First-principles data

Formula & System & Method & Remark & ¹⁷O isotropic hyperfine coupling constant [MHz] & ¹⁷O anisotropic hfi parameter (A∥ − a)/2 [MHz] & ¹⁷O quadrupole coupling constant [MHz] & net spin within the atom's Voronoi cell [electrons] \\
\hline
monoclinic ZrO2 & C on the O site complexed with the O vacancy, charge +1, spin 1/2, on the O site with 4 Zr at a mean 2.21 Å and the O site with 3 Zr at a mean 2.09 Å, about C1 symmetry, nucleus: O with 4 Zr at 2.14 to 2.34 Å, 2.67 Å from the atom with the most spin & DD-PBE0 on HSE06 geometries & this charge is never the stable one & -26.4 & -10.0 & -0.96 & 0.064 \\